DFT results

According to r2SCAN+rVV10, Co-doped antipolar orthorhombic Pbca HfO2 with 9.38% Co on the cation sites and 4.69% charge-compensating O vacancies on the O sites (fully relaxed Hf29Co3O61 supercell, one special quasi-random structure) (remark: not checked against measurements) has an energy relative to the polar orthorhombic Pca2_1 phase of -13.6 meV per formula unit.

According to r2SCAN+rVV10, the antipolar Pbca polymorph of ZrO2 co-substituted with aluminum (12.5% of metal sites) and germanium (6.25% of metal sites) and compensated by oxygen vacancies (3.12% of oxygen sites) (fully relaxed Zr26Al4Ge2O62 supercell, one special quasi-random structure) (remark: not checked against measurements; the polar phase is strongly distorted) has an energy relative to the polar orthorhombic Pca2_1 phase of -11.9 meV per formula unit.